Within r²SCAN, W2Ru5SiB2 (P4/mbm) is found to have a shear modulus of elasticity of 190 GPa, an elastic modulus (E) of 478 GPa, a Poisson ratio of 0.26, a D_calc of 12.6 g/cc, a bulk modulus (K) of 332 GPa and an A_U of 0.09.
Within r²SCAN, B2Ca3Ni6Si (R-3m) is found to have a shear modulus of elasticity of 59.2 GPa, an elastic modulus (E) of 152 GPa, a Poisson ratio of 0.28, a D_calc of 5.41 g/cc, a bulk modulus (K) of 115 GPa and an A_U of 0.13.
Within r²SCAN+U, Ba3Fe2GaO9 (P-3m1) is found to have a shear modulus of elasticity of 84.9 GPa, an elastic modulus (E) of 212 GPa, a Poisson ratio of 0.25, a D_calc of 6.57 g/cc, a bulk modulus (K) of 143 GPa and an A_U of 0.25.
Within r²SCAN, AgGa2LaZn (I-4m2) is found to have a shear modulus of elasticity of 44.6 GPa, an elastic modulus (E) of 113 GPa, a Poisson ratio of 0.27, a D_calc of 7.38 g/cc, a bulk modulus (K) of 81.8 GPa and an A_U of 0.27.
As4Ca3Ni2Zn2 (P-3m1) was studied in r²SCAN, where its shear modulus of elasticity equals 40.8 GPa, its elastic modulus (E) equals 103 GPa, its Poisson ratio equals 0.27, its D_calc equals 5.07 g/cc, its bulk modulus (K) equals 72.1 GPa and its A_U equals 0.29.
Ba2Ga3MgPd4 (P-4m2) was studied in r²SCAN, where its shear modulus of elasticity equals 19.8 GPa, its elastic modulus (E) equals 54.2 GPa, its Poisson ratio equals 0.37, its D_calc equals 7.15 g/cc, its bulk modulus (K) equals 69.9 GPa and its A_U equals 0.74.
Within r²SCAN+U+rVV10, CrMn5O12 (C2/m) is found to have a shear modulus of elasticity of 46.7 GPa, an elastic modulus (E) of 117 GPa, a Poisson ratio of 0.26, a D_calc of 4.58 g/cc, a bulk modulus (K) of 45.0 GPa and an A_U of 11.
GeI6K2O18 (R-3) was studied in r²SCAN, where its shear modulus of elasticity equals 21.8 GPa, its elastic modulus (E) equals 52.5 GPa, its Poisson ratio equals 0.21, its D_calc equals 4.86 g/cc, its bulk modulus (K) equals 29.1 GPa and its A_U equals 0.57.
orthorhombic zinc chloride was studied in r²SCAN+rVV10, where its shear modulus of elasticity equals 9.2 GPa, its elastic modulus (E) equals 23.1 GPa, its Poisson ratio equals 0.26, its D_calc equals 3.12 g/cc, its bulk modulus (K) equals 15.6 GPa and its A_U equals 0.63. Measurements on it find a density of 2.98 g/cm³ (δ, calculated from lattice parameters). Measurements on ZnCl2 (low-pressure phase) find a bulk modulus of 15.1 GPa.
Ca6NP3 (R-3) was studied in r²SCAN+rVV10, where its shear modulus of elasticity equals 17.5 GPa, its elastic modulus (E) equals 46.4 GPa, its Poisson ratio equals 0.33, its D_calc equals 2.23 g/cc, its bulk modulus (K) equals 40.3 GPa and its A_U equals 2.0.
Within r²SCAN, cadmium chlorapatite (Cd5ClO12P3) is found to have a shear modulus of elasticity of 34.9 GPa, an elastic modulus (E) of 93.8 GPa, a Poisson ratio of 0.34, a D_calc of 5.48 g/cc, a bulk modulus (K) of 95.6 GPa and an A_U of 0.32.
Within r²SCAN, As4Mg (P4_12_12) is found to have a shear modulus of elasticity of 30.6 GPa, an elastic modulus (E) of 76.0 GPa, a Poisson ratio of 0.24, a D_calc of 4.58 g/cc, a bulk modulus (K) of 49.2 GPa and an A_U of 0.22. Measurements on it find a density of 4.62 g/cm³.
Within r²SCAN+U, Mg2MnO6Ta (P1) is found to have a shear modulus of elasticity of 90.2 GPa, an elastic modulus (E) of 230 GPa, a Poisson ratio of 0.28, a D_calc of 5.95 g/cc, a bulk modulus (K) of 167 GPa and an A_U of 0.23.
Within r²SCAN+rVV10, AgAlP2Se6 (C2) is found to have a shear modulus of elasticity of 17.0 GPa, an elastic modulus (E) of 43.2 GPa, a Poisson ratio of 0.27, a D_calc of 4.73 g/cc, a bulk modulus (K) of 25.5 GPa and an A_U of 4.0.
InCrO4 (Cmcm) was studied in r²SCAN+U, where its shear modulus of elasticity equals 40.8 GPa, its elastic modulus (E) equals 105 GPa, its Poisson ratio equals 0.29, its D_calc equals 4.86 g/cc, its bulk modulus (K) equals 75.9 GPa and its A_U equals 0.77.
Ca3P6O6N8 (P-3) was studied in r²SCAN, where its shear modulus of elasticity equals 41.1 GPa, its elastic modulus (E) equals 108 GPa, its Poisson ratio equals 0.31, its D_calc equals 3.24 g/cc, its bulk modulus (K) equals 94.4 GPa and its A_U equals 2.3.
Within r²SCAN, AlHf3N (Cmcm) is found to have a shear modulus of elasticity of 107 GPa, an elastic modulus (E) of 264 GPa, a Poisson ratio of 0.23, a D_calc of 11.5 g/cc, a bulk modulus (K) of 162 GPa and an A_U of 0.25. Experimentally, AlHf3N (phase not stated) has a shear modulus of 100 GPa (ceramic), a Young's modulus of 246 GPa (ceramic), a density of 11.2 g/cm³ (ceramic) and a bulk modulus of 149 GPa (ceramic).
Within r²SCAN, Ir2PtTi3 (Cmmm) is found to have a shear modulus of elasticity of 89.4 GPa, an elastic modulus (E) of 238 GPa, a Poisson ratio of 0.33, a D_calc of 13.3 g/cc, a bulk modulus (K) of 233 GPa and an A_U of 0.25.
Y5AlSe4 (I4/m) was studied in r²SCAN, where its shear modulus of elasticity equals 45.2 GPa, its elastic modulus (E) equals 112 GPa, its Poisson ratio equals 0.24, its D_calc equals 5.28 g/cc, its bulk modulus (K) equals 72.3 GPa and its A_U equals 1.0.
Within r²SCAN, GaIr4TiZn2 (P4/mmm) is found to have a shear modulus of elasticity of 112 GPa, an elastic modulus (E) of 291 GPa, a Poisson ratio of 0.30, a D_calc of 15.3 g/cc, a bulk modulus (K) of 247 GPa and an A_U of 0.18.
Within r²SCAN+rVV10, CsCu3S2 (P-3m1) is found to have a shear modulus of elasticity of 10.4 GPa, an elastic modulus (E) of 26.9 GPa, a Poisson ratio of 0.29, a D_calc of 4.09 g/cc, a bulk modulus (K) of 20.1 GPa and an A_U of 6.5.
Within r²SCAN+rVV10, AgBa7O2Sb2 (I4/mmm) is found to have a shear modulus of elasticity of 19.1 GPa, an elastic modulus (E) of 49.0 GPa, a Poisson ratio of 0.28, a D_calc of 5.44 g/cc, a bulk modulus (K) of 36.7 GPa and an A_U of 0.06.
FeNi5 (Amm2) was studied in r²SCAN, where its shear modulus of elasticity equals 84.6 GPa, its elastic modulus (E) equals 224 GPa, its Poisson ratio equals 0.32, its D_calc equals 9.01 g/cc, its bulk modulus (K) equals 213 GPa and its A_U equals 0.30.
La2Rh2Cu (Immm) was studied in r²SCAN, where its shear modulus of elasticity equals 16.3 GPa, its elastic modulus (E) equals 46.2 GPa, its Poisson ratio equals 0.42, its D_calc equals 8.56 g/cc, its bulk modulus (K) equals 93.8 GPa and its A_U equals 3.7.